Calculated properties

compound & symmetry & system & theory & donor CTL below the CB minimum [eV] & trap depth of the deepest defect level, relative to the nearest band edge [eV] \\
\hline
cubic lanthanum yttrium oxide (LaY3O6) & Ia-3 & C interstitial defect & r2SCAN, against HSE06's band edges & 1.74 & 2.50 \\
orthorhombic aluminum tin oxide (Al2SnO4) & Ama2 & Na interstitial defect & r2SCAN, against HSE06's band edges & 1.25 & 1.25 \\